DFT results

Ru2Ga3 [I4/mmm], +1.5% uniaxial strain along [100] by optB88-vdW => volume 15 Å³/atom
Pd4TeSe7 [No. 156] by HSE06 => density of states within about 0.4 eV of the Fermi level 0.298 states/eV per atom, highest zone-centre vibration of the computed cell 236.5 cm⁻¹, energy of mixing from PdTe2 and PdSe2 in the P-3m1 structure 4.426 meV/atom
potassium azide [No. 166] by HSE06 => calculated smallest direct gap 5.728 eV
Ta3TiC2 [No. 6] by rev-vdW-DF2 => density of states within about 0.2 eV of the Fermi level 0.652 states/eV per atom